{"formula": "isolated Mo adatom at the B-type step (triangular microfacet) on Rh(111)", "xc": "PBEsol", "remark": "the adatom is metastable, as it's lower once it enters or rearranges the surface", "shortest distance to an Rh atom at the bottom of the step [Å]": 2.43, "Bader atomic charge at the step foot [e]": 0.76, "absolute value of the Hirshfeld magnetic moment at the step's foot [μB]": 0.00}